Within DFT (PBEsol), SnSi2O6 (Ima2, orthorhombic) (remark: doubtful: the cell and its end members may not have kept one structure) is found to have an energy of mixing from SiO2 and SnO2 in the Ibam structure of 43.34 meV/atom.

SrCaAu2Zn2 (C2/m) was studied in PET-MAD-S 1.6 (machine-learned potential), where its highest zone-centre vibration of the computed cell equals 182.3 cm⁻¹.

Rh5Co (P4/mmm, tetragonal) was studied in PBEsol+SOC, where its magnetic moment equals 0.0 μB per atom.

NbVRu (I4mm, tetragonal) was studied in DFT (PBEsol), where its volume equals 15 Å³ per atom.

Within optPBE-vdW, CaMoN2 (P63/mmc) is found to have a volume of 11 Å³ per atom.

Within r2SCAN+rVV10, scheelite scandium orthovanadate (biaxially strained by -1.5% in the (001) plane) is found to have an energy relative to the unstrained cell of 5.587 meV/atom and a mean in-plane stress, positive in tension of -5.883 GPa.

Within MS-PBEl, K2Cd2OSe2 (C2/m, monoclinic) (biaxially strained by +3% in the (010) plane) is found to have an energy relative to the unstrained cell of 6.973 meV/atom and a mean in-plane stress, positive in tension of 1.364 GPa.

Within HSE06 hybrid DFT, ordered In0.25Ga0.5Al0.25As (I-4, tetragonal) is found to have a calculated band gap of 1.4 eV.

Within r2SCAN+D3(BJ), Hf2S4BrCl3 (P1) is found to have a volume of 24 Å³ per atom.

BaSr7Sn16 (Pm) was studied in DFT (PBEsol), where its formation energy equals -0.5 eV per atom.

Within HSEsol, ordered Ga0.75Al0.25Sb (Amm2, orthorhombic) (under uniaxial strain of -1.2% in the [001] direction) is found to have a calculated smallest direct gap of 0.971 eV, an energy relative to the unstrained cell of 0.838 meV/atom and a uniaxial stress, positive in tension of -0.781 GPa.

Within MACE-MPA-0 (machine-learned potential), Mg3PtAu2 (P4/mmm) is found to have a lowest optical phonon at the zone centre (negative if imaginary) of 54.50 cm⁻¹.

Bi2Si2O7 (C2/m, monoclinic) (pressurized to 3 GPa) was studied in DFT (PBEsol), where its volume equals 13 Å³ per atom.

Within r2SCAN meta-GGA, ordered LiInSe0.5S1.5 (C2, monoclinic) is found to have a density of 3.674 g/cm³, a mean distance to the nearest neighbour of 2.463 Å, a lattice constant a of 12.72 Å, a lattice constant b of 5.746 Å, a lattice constant c of 5.808 Å and a β of the conventional cell of 116.9 °.

CaLaPd2As2 (P-3m1, trigonal) was studied in PET-OMat-S (machine-learned potential), where its shear modulus (Hill average) equals 26.93 GPa, its Young's modulus (Hill average) equals 72.16 GPa, its elastic constant C11 equals 144.2 GPa, its elastic constant C12 equals 94.23 GPa, its elastic constant C13 equals 42.86 GPa and its elastic constant C33 equals 82.71 GPa.

Within DFT (PBEsol), BeZn3Se2Te2 (Pmm2, orthorhombic) (pressurized to 3 GPa) is found to have a static dielectric constant of 10.

Within DFT (PBEsol), CaMg3AsSe2Cl (Immm) (remark: doubtful) is found to have a mean electronic relative permittivity of 6.651 and a long-wavelength refractive index (mean over directions) of 2.579.

Within PET-MAD-S 1.6+D3(BJ) (machine-learned potential), BeCdSe2 (P-4m2) is found to have a volume of 22 Å³ per atom.

Within rev-vdW-DF2, TaZrCrRu (P4mm, tetragonal) is found to have a magnetic moment of 0.1 μB per atom.

Y2ZrTaAs2 (Immm, orthorhombic) was studied in BEEF-vdW, where its volume equals 21 Å³ per atom.

rhombohedral bismuth iron oxide (R3c, rhombohedral) (biaxially strained by +2% in the (10-10) plane) was studied in HSE06 hybrid DFT, where its magnetic moment equals 0.0 μB per atom. In the lab, BiFeO3 (perovskite) shows a saturation moment per atom of 0.01 μB (in a saturating field, 5 K, weak ferromagnetism of canted antiferromagnet, epitaxial film, SQUID magnetometry).

ordered Mg0.8Zn0.2O (R-3m, rhombohedral) (biaxially strained by -0.8% in the (0001) plane) was studied in PET-OMAD-S (machine-learned potential), where its energy relative to the unstrained cell equals 1.521 meV/atom and its mean in-plane stress, positive in tension equals -3.267 GPa.

WCo3Al2 (P4/mmm, tetragonal) (biaxially strained by +1.5% in the (001) plane) was studied in r2SCAN+rVV10, where its density of states within about 0.2 eV of the Fermi level equals 0.442 states/eV per atom, its energy relative to the unstrained cell equals 7.174 meV/atom and its mean in-plane stress, positive in tension equals 6.262 GPa.

Ga2Y3N5 (R3m) was studied in MACE-MPA-0 (machine-learned potential) (remark: without LO-TO splitting), where its highest zone-center phonon equals 591 cm⁻¹.

Al6AsN5 (P31m, trigonal) was studied in r2SCAN meta-GGA (remark: doubtful), where its hole mass (harmonic mean over directions) equals 1.710 m_e.

RbKAuAs (P21/m, monoclinic) (biaxially strained by -2.25% in the (010) plane) was studied in DFT (PBEsol) (remark: doubtful), where its mean electronic relative permittivity equals 7.186 and its long-wavelength refractive index (mean over directions) equals 2.681.

Within GFN1-xTB (tight binding), SiGe4C (P3m1, trigonal) is found to have a volume of 20 Å³ per atom.

Within MS2, PtAg2Cu (Cmmm) is found to have a formation energy of 0.1 eV per atom.

V2MoZn (Immm, orthorhombic) was studied in MACE-MPA-0 (machine-learned potential), where its volume equals 14 Å³ per atom.

Within r2SCAN meta-GGA, NbCoSi (F-43m, cubic) is found to have a lowest optical phonon at the zone centre (negative if imaginary) of 289.9 cm⁻¹, a mean lattice thermal conductivity at 300 K of 37.94 W/(m K) and a mean lattice thermal conductivity at 300 K with a single isotope of each element of 38.15 W/(m K).

Within rev-vdW-DF2, ScPdAg (I4mm) is found to have a formation energy of -0.6 eV per atom.

NaTl3Br4 (Cmmm) (+3% uniaxial strain along [010]) was studied in HSE06 hybrid DFT, where its calculated smallest direct gap equals 2.837 eV.